Simulation summary

Crystal & Symmetry & Theory & Resistivity times mean free path [10⁻¹⁶ Ω m²] & Resistivity times mean free path, along the best axis [10⁻¹⁶ Ω m²] & Resistivity times mean free path, along the worst axis [10⁻¹⁶ Ω m²] & Spin polarisation of the current, negative for the minority spin [%] \\
\hline
GaTa3C & Cmcm, orthorhombic & r²SCAN & 19.1 & 15.3 & 31.1 & 0.00 \\
AuZr2 & I4/mmm, tetragonal & r²SCAN & 20.3 & 19.6 & 21.6 & 0.00 \\
Na5Ca2 & R-3m & r²SCAN & 19.4 & 18.1 & 20.0 & -10 \\
FeCo6 & C2/m & r²SCAN & 6.3 & 6.0 & 6.5 & 59 \\